Simulation summary

When AgInW2O8 in P2/c, no. 13 is calculated with DFT (r2SCAN), the net spin moment is 0.00 Bohr magnetons per atom.